Calculated properties

thermal ALD of Ir on Ir(211) using sequential pulses of CpIr(cod), O$_{3}$ and H$_{2}$, doses: 10 Pa for 2 s then 100 Pa for 10 s then 100 Pa for 10 s, with 5 s purges, cod: 1,5-cyclooctadiene by a mean-field microkinetic model on rev-vdW-DF2 (worse than guessing on published processes) (remark: this model missed its lab check; every site acts as a step edge in the model; the precursor already loosens a ligand as it lands; the model has no sink for the precursor's carbon, so any that stays limits growth; by-products leave only because the model's crowding weakens their binding; self-limited growth) → net Ir deposition per ALD cycle at 200 °C 1.4 atoms/nm², net Ir deposition per ALD cycle at 300 °C 1.6 atoms/nm²